At the r2SCAN+U level, RbWO(P2O7) (space group P21/c) shows a field gradient Vzz (Rb) of 3.88 ×10²¹ V/m², a field gradient's asymmetry (Rb) of 0.45, a quadrupole coupling size (Rb) of 12.5 MHz, a highest NQR line (Rb) of 6.47 MHz, a field gradient Vzz (W) of -3.64 ×10²¹ V/m² and a field gradient's asymmetry (W) of 0.71.

At the r2SCAN+rVV10 level, Ba3AgO (space group C2/m) shows a field gradient Vzz (Ag) of 9.77 ×10²¹ V/m², a field gradient's asymmetry (Ag) of 0.04, a field gradient Vzz (O) of 2.33 ×10²¹ V/m², a field gradient's asymmetry (O) of 0.19, a quadrupole coupling size (O) of 1.44 MHz and a highest NQR line (O) of 0.429 MHz.

At the r2SCAN level, SrPt2SnSi (space group P4/nmm) shows a field gradient Vzz (Si) of -2.16 ×10²¹ V/m² and a field gradient's asymmetry (Si) of 0.00.

At the r2SCAN level, MgTi2Se4 (space group C2/m) shows a field gradient Vzz (Mg) of -0.60 ×10²¹ V/m², a field gradient's asymmetry (Mg) of 0.27, a quadrupole coupling size (Mg) of 2.91 MHz, a highest NQR line (Mg) of 0.861 MHz, a field gradient Vzz (Ti) of -2.89 ×10²¹ V/m² and a field gradient's asymmetry (Ti) of 0.05.